Computed values

Compound	Space group	Case	Functional	Remark	Surface energy [J/m²]	observed
orthorhombic osmium diboride	#59	(100) face, 4.3 Å film	DFT (PBEsol)	-	3.06	-
zinc-blende copper(I) chloride	-	(110) face, 16.8 Å film	DFT (PBE)	doubtful: it includes the strain energy of another functional's geometry	-0.52	-
AlCu	P4/mmm	(110) surface, 4.0 Å film	DFT (PBEsol)	-	1.40	-
Pd6Ge2Si	#189	(10-10) face, 11.6 Å film	DFT (LDA)	doubtful: it includes the strain energy of another functional's geometry	1.65	-
TaNbAsP	#44	(010) face, 3.4 Å film	DFT (PBE)	-	1.79	-
stishovite (SiO2)	P42/mnm	(001) surface, 5.4 Å film	PW91	doubtful: it includes the strain energy of another functional's geometry	1.16	SiO2 (phase not stated): mean surface energy = 0.2577 J/m² (powder, filler surface in air, sum of dispersion and polar components, gravimetric wetting measurement)
monoclinic CoGe	C2/m	(100) surface, 17.1 Å film	DFT (PBE)	doubtful: it includes the strain energy of another functional's geometry	1.63	-
wurtzite zinc sulfide	#186	(10-10) face, 13.1 Å film	Stillinger-Weber (force field)	-	1.03	-
hexagonal niobium disilicide	-	(0001) face, 11.0 Å film	PET-OMat-S (machine-learned potential)	-	1.87	-
wurtzite aluminum nitride	-	(10-10) face, 8.1 Å film	DFT (PBEsol)	doubtful: it includes the strain energy of another functional's geometry	2.28	-
Ge3Si2C	#44	(100) face, 3.6 Å film	PW91	doubtful: it includes the strain energy of another functional's geometry	0.80	-
FeTeS	Pmn21	(010) surface, 19.4 Å film	DFT (PBEsol)	doubtful: it includes the strain energy of another functional's geometry	1.66	-
MgPdO2 (magnesium palladium oxide)	#166	(10-10) face, 4.4 Å film	DFT (PBEsol)	-	0.90	-
ordered Ta0.5Nb0.5N	#44	(100) face, 7.4 Å film	DFT (PBE)	-	2.94	-
Mg2Hg2S3Se	R3m	(11-20) surface, 4.2 Å film	PBE+D3(BJ)	doubtful: it includes the strain energy of another functional's geometry	0.43	-
anatase-type zirconia	-	(001) face, 5.3 Å film	PET-OMAD-S (machine-learned potential)	-	1.21	ZrO2 (phase not stated): mean surface energy = 0.6 J/m²